CoFe2Sb3 in No. 194 / r2SCAN / calculated density 8.26 g/cm³ / E_compound − E_competing phases 140 meV/atom / E_coh per atom 3.57 eV per atom / DOS(E_F) 0.48 per eV per atom
AlSc2BiTe5 in No. 6 / r2SCAN+rVV10 / calculated density 5.65 g/cm³ / E_compound − E_competing phases 35 meV/atom / E_coh per atom 3.97 eV per atom / DOS(E_F) 0.11 per eV per atom
YbSiBr6 in P-31m / r2SCAN+rVV10 / calculated density 4.19 g/cm³ / E_compound − E_competing phases 62 meV/atom / E_coh per atom 3.34 eV per atom
Sc3BiTe6 in No. 12 / r2SCAN+rVV10 / calculated density 5.72 g/cm³ / E_compound − E_competing phases 54 meV/atom / E_coh per atom 4.12 eV per atom
ZrPtCu2O5 in No. 62 / r2SCAN / calculated density 7.45 g/cm³ / E_coh per atom 5.29 eV per atom
fcc Ir in Fm-3m / r2SCAN / calculated density 22.47 g/cm³ / E_compound − E_competing phases 0 meV/atom / E_coh per atom 7.12 eV per atom / DOS(E_F) 0.87 per eV per atom [lab value: density 22.5 g/cm³ (given as specific gravity), cohesive energy 6.94 eV per atom (0 K)]
Sn3Mg10B7 in No. 147 / r2SCAN / calculated density 3.06 g/cm³ / E_coh per atom 3.49 eV per atom / DOS(E_F) 0.18 per eV per atom
SnAlO2 in No. 139 / r2SCAN+rVV10 / calculated density 4.11 g/cm³ / E_compound − E_competing phases 357 meV/atom / E_coh per atom 5.34 eV per atom / DOS(E_F) 0.17 per eV per atom
Ta3O4N in No. 2 / r2SCAN / calculated density 10.67 g/cm³ / E_compound − E_competing phases 101 meV/atom / E_coh per atom 7.42 eV per atom / DOS(E_F) 0.17 per eV per atom
Nd2Tb4O10 in No. 12 / r2SCAN / calculated density 8.00 g/cm³ / E_compound − E_competing phases 88 meV/atom
Fr4SnTe4 in P-421c / r2SCAN+rVV10 / calculated density 5.27 g/cm³ / E_compound − E_competing phases 66 meV/atom
Sr2Mg12Sn7 in I4/mmm / r2SCAN / calculated density 3.81 g/cm³ / E_compound − E_competing phases -3 meV/atom / E_coh per atom 2.60 eV per atom / DOS(E_F) 0.01 per eV per atom
CuSn3As5 in P1 / r2SCAN+rVV10 / calculated density 5.70 g/cm³ / E_compound − E_competing phases 31 meV/atom / E_coh per atom 3.37 eV per atom / DOS(E_F) 0.01 per eV per atom
ZrRhCoTe6 in No. 8 / r2SCAN+rVV10 / calculated density 7.19 g/cm³ / E_compound − E_competing phases 127 meV/atom / E_coh per atom 3.98 eV per atom / DOS(E_F) 0.39 per eV per atom
WN (tungsten mononitride) in No. 194 / r2SCAN / calculated density 16.12 g/cm³ / E_coh per atom 6.28 eV per atom / DOS(E_F) 0.594 per eV per atom [lab value: WN (hexagonal, P-6m2): density 15940 kg/m³]
CdIn2GeAs4 in I-42m / r2SCAN+rVV10 / calculated density 5.59 g/cm³ / E_compound − E_competing phases 6 meV/atom / E_coh per atom 3.11 eV per atom
ZrInN in No. 129 / r2SCAN / calculated density 7.22 g/cm³ / E_coh per atom 5.57 eV per atom / DOS(E_F) 0.35 per eV per atom
Li2Mn4GeSbN2 in P4/mmm / r2SCAN / calculated density 5.79 g/cm³ / E_compound − E_competing phases 40 meV/atom / E_coh per atom 3.70 eV per atom / DOS(E_F) 0.27 per eV per atom
LaAgRuO4 in Pmc21 / r2SCAN+U / calculated density 6.65 g/cm³ / E_compound − E_competing phases 73 meV/atom
tetragonal BaC2 in I4/mmm / r2SCAN / calculated density 3.86 g/cm³ / E_coh per atom 5.84 eV per atom [lab value: density 3.9 g/cm³ (X-ray density)]
SnAg6Co in No. 47 / r2SCAN / calculated density 9.96 g/cm³ / E_compound − E_competing phases 38 meV/atom / E_coh per atom 3.11 eV per atom / DOS(E_F) 0.35 per eV per atom
SiBCP in R3m / r2SCAN / calculated density 3.02 g/cm³ / E_compound − E_competing phases 117 meV/atom / E_coh per atom 5.74 eV per atom
Sn5AlCa in No. 123 / r2SCAN / calculated density 5.89 g/cm³ / E_compound − E_competing phases 183 meV/atom / E_coh per atom 3.19 eV per atom / DOS(E_F) 0.50 per eV per atom
Ni6AlP2Se4 in R3m / r2SCAN+rVV10 / calculated density 6.27 g/cm³ / E_coh per atom 4.44 eV per atom